{"compound": "pristine Cu(111)", "system": "reaction [C6H5N]H* + AlH3(NMe3) → [C6H5N]AlH2(NMe3)* + H2 (AlH3(NMe3) = trihydrido(trimethylamine)aluminium) at a full inhibitor layer of aniline (bound by aniline → C6H6N* + ½ H2; 5.4 per nm²), 1.48 nm² periodic slab, gas held at 10 Pa", "method": "transition-state theory on optB88-vdW//r2SCAN+rVV10", "remark": "not checked against measurements; from a constrained structure, not a true saddle; with estimated vibrations", "log10 of the surface reaction rate constant relative to the adsorbed state, k in s⁻¹, T = 250 °C": -32.1}
{"compound": "pristine W(110)", "system": "MoCl5 adsorbed on a full inhibitor layer of benzenethiol (bound by PhSH → C6H5S* + ½ H2; 2.0 per nm²), 1.48 nm² periodic slab, gas held at 10 Pa", "method": "transition-state theory on r2SCAN+rVV10", "remark": "not checked against measurements; the inhibitors move aside, over an unknown barrier; with estimated vibrations", "log10(θ) at adsorption-desorption equilibrium for the intact molecule, 400 °C, reactions ignored": 0.0}